## a-In-Zn-O (In:Zn = 5:1) containing an O_i defect, at a site where it rests at charge 0 as a peroxide ion, with O bonded to In at 2.24 Å, In at 2.26 Å, In at 2.48 Å, and O bonded to Zn at 1.99 Å, In at 2.16 Å, In at 2.47 Å
HISS results
remark: a learned potential made the glass; not checked against measurements, and a related check on crystals missed; one site in one model
trap depth E_c − E_t (0/2-): 0.93 eV
trap level E_t − E_v (0/2-): 1.89 eV

## alpha-quartz SiO2 (space group P3221), complex formed by substitutional germanium on the silicon site and substitutional germanium on the silicon site, charge -1, spin 1/2, about C1 symmetry, nucleus: Si with 4 O at 1.58 to 1.63 Å, 3.2 Å from the atom with the most spin
PBEsol on HSE06 geometries results
remark: this charge is never the stable one
site spin magnetisation (Voronoi-cell integration): 0.005 electrons

## reaction Mo((CH3)3CN)2(N(CH3)2)(NH3)* → Mo((CH3)3CN)2(HN(CH3)2)(NH2)* on Mo/N-terminated β-Mo2N(001)
optB88-vdW//rev-vdW-DF2 results
remark: this method puts whole depositions too far uphill; the program warned about an electronic state
energy change of the surface reaction, each species adsorbed on its own: -0.12 eV

## Cl replacing Si at the (131) twin boundary in C54-phase TiSi2, one impurity atom per 0.73 nm², a being the shortest cell edge and c the longest
r²SCAN results
remark: not checked against measurements
solute-induced change in the work of separation per solute atom in the Rice-Wang model, solute staying where cleavage leaves it (negative = embrittling): -2.81 eV
change in ideal work of separation per area, solute remaining where cleavage leaves it: -0.62 J/m^2
E(solute at its as-cleaved free-surface site) − E(solute substituted in bulk TiSi2): -3.17 eV

## a-Si3N4 with 4.3 NH2/nm² and 4.3 NH/nm², reaction N-H* + MoCl5 → N-MoCl4* + HCl at a full inhibitor layer of 1,2,4-triazole (bound by triazole + NH2* → C2H2N3* + NH3; 3.4 per nm²), A = 1.16 nm², P = 10 Pa
transition-state theory on r²SCAN+rVV10 results
remark: not checked against measurements; its edge-sharing tetrahedra may be unusually reactive; one patch of a glass that a learned potential made; the slab has a lower form; with estimated vibrations
base-10 logarithm of the per-site net rate in s⁻¹ at 250 °C, assuming no competing reactions: -16.5
base-10 logarithm of the per-site net rate in s⁻¹ at 400 °C, assuming no competing reactions: -13.2
base-10 logarithm of the per-site net rate in s⁻¹ at 550 °C, assuming no competing reactions: -11.2

## amorphous In-Ga oxide (In:Ga = 3:1), O atom (neighbours In at 2.11 Å (which has 5 O), In at 2.17 Å (5 O), In at 2.28 Å (5 O), In at 2.33 Å (5 O); 2.75 Å from the defect) at an O vacancy (charge +1; the missing O was bonded to 4 In; nearest metals In at 2.0 Å, In at 2.2 Å, In at 2.3 Å, In at 3.0 Å and Ga at 3.2 Å)
HSE06 on r²SCAN geometries results
remark: a learned potential made the glass; it may ionize in a larger cell; this form is never the stable one in HSE06
spin-up minus spin-down s-electron count in the atomic PAW sphere: 0.009 electrons
p-electron spin moment of the atom within its PAW sphere: 0.047 electrons

## a free-standing (011) film of 8 cation layers cut from polar orthorhombic (Pca21) ZrO2, polar axis c, with 1 NH3 taken up on each face per 38 Å² cell
r²SCAN+rVV10 results
remark: not checked against measurements; it may have no barrier to the lower form; only metastable
layer-averaged cation Bader charge (cation layer 1, numbered from the positive face of the polarisation): 2.61 e
layer-averaged cation Bader charge (cation layer 2, numbered from the positive face of the polarisation): 2.68 e
layer-averaged cation Bader charge (cation layer 3, numbered from the positive face of the polarisation): 2.67 e
layer-averaged cation Bader charge (cation layer 4, numbered from the positive face of the polarisation): 2.68 e
layer-averaged cation Bader charge (cation layer 5, numbered from the positive face of the polarisation): 2.68 e
layer-averaged cation Bader charge (cation layer 6, numbered from the positive face of the polarisation): 2.68 e

## Rh(CH2CHCH2)3* + H* → Rh(CH2CHCH2)2* + CH3CHCH2* step on the (110) surface of RhAl with mixed Al/Rh termination
optB88-vdW//rev-vdW-DF2 results
remark: the same calculation in rev-vdW-DF2 missed its lab check; the saddle is only one stage's, and another may be higher; DFT didn't follow the whole path
activation barrier with respect to the separately adsorbed reactants: 0.74 eV

## the intermediate in the aqueous cleavage of the Si-Ge bond of SiH2(OH)-Ge(GeH3)3 (a cluster model of SiGe) by water, 3 further explicit waters, in pure water, direct path with no adduct; at this point: with the bond broken and a new group on the center
ωB97M-V/SMD//B3LYP-D4 results
IAO-derived charge of the silicon center: 1.38 e
IAO partial charge of the leaving germanium atom: -0.41 e

## substitutional N at the O site in a-InGaZnO with In:Ga:Zn = 1:2:1, O site, d(O–Ga) = 1.82, 1.90 Å and d(O–In) = 2.20 Å in the pristine structure, E_F = E_CBM, chemical potentials from ½N2 and ½O2
HISS results
remark: a learned potential made the glass; not checked against measurements, and a related check on crystals missed; one site in one model
formation energy in charge state +1: 6.42 eV
formation energy in charge state -1: 3.54 eV

## gas-phase reaction SiH2(CH3)2 → SiH(CH3)2 + H
CCSD(T)//PBE0-D3(BJ) results
remark: not checked against measurements
ΔH_r(T = 298 K): 391.6 kJ/mol

## a-InGaZnO (In:Ga:Zn = 1:3:2), O atom (of a hydroxyl; neighbours Ga at 1.96 Å (which has 5 O), Zn at 2.21 Å (5 O); H at 0.966 Å; 0.97 Å from the defect) at interstitial H (charge -1; as a hydroxyl; nearest metals Ga at 2.4 Å, Zn at 2.6 Å, In at 2.9 Å, Zn at 3.0 Å and Zn at 3.0 Å)
LAK ΔSCF on r²SCAN geometries results
remark: a learned potential made the glass; metals trap two of the electrons, and in HSE06 such forms are almost never as stable as charge +1; includes a lasting rearrangement of the glass; without the cell's charged background, about 0.2 eV higher per unit of positive charge
O 1s core-level binding energy shift relative to the O average in the defect-free film: 0.60 eV

## a-InGaZnO4 cooled at a rate of 3 × 10¹² K/s, O atom (bonded to 1 In, 1 Ga and 1 Zn; 3.39 Å from the defect) at interstitial H (charge +1; as a hydroxyl; nearest metals Zn at 2.3 Å, In at 2.7 Å, In at 2.7 Å, In at 2.8 Å and Zn at 3.0 Å)
r²SCAN results
remark: not checked against measurements; a learned potential made the glass; without the cell's charged background, about 0.2 eV higher per unit of positive charge; with the core hole its sign may differ
ΔE_B(O 1s, initial state) with respect to the pristine-film O average: 0.28 eV
O 1s binding energy shift in the initial-state approximation, relative to the same atom without the defect: 0.01 eV

## initially bare Si0.5Ge0.5(100), with buckled dimers (p(2×2)), after adsorbing 3.3 F per nm², reaction F(g) → F(surface), A = 1.23 nm² per surface cell
r²SCAN+rVV10 results
remark: this method missed its lab check on metals; one random arrangement of the alloy
cumulative average reaction energy up to this coverage, starting from zero: -5.54 eV

## reaction Co(CH2CHCH2)* → Co* + CH2CHCH2* on Co/Si-terminated CoSi(100) precovered with 8.5 SiCl per nm², lateral cell area: 1.17 nm²
r²SCAN+rVV10//rev-vdW-DF2 results
remark: the same calculation in rev-vdW-DF2 missed its lab check on clean surfaces' barriers; the layer rearranges into a higher form than its reference, and a lower one may exist; the energy of spin polarization is rev-vdW-DF2's; the program warned about an electronic state; an adsorbed state may be short-lived; the search may have missed a lower arrangement of the layer; a lower path may have been missed; no saddle, and the path may rise further; the slab's lower magnetic state isn't used
proposed-path peak energy vs. separately adsorbed products: 0.66 eV

## surface reaction Ru(CH3C(O)CHC(CH2)O)_ads → Ru_ads + CH3C(O)CHC(CH2)O_ads on Ru(10-11)
rev-vdW-DF2 results
remark: this method missed its lab check
reaction barrier measured from the adsorbed reactant: 0.74 eV